HfZrTiS6 (Cm) by DFT (LDA) (remark: doubtful) => electron effective mass 0.68 electron masses
CaCuP (P6_3/mmc) by DFT-r2SCAN => volume 18.4 Å³ per atom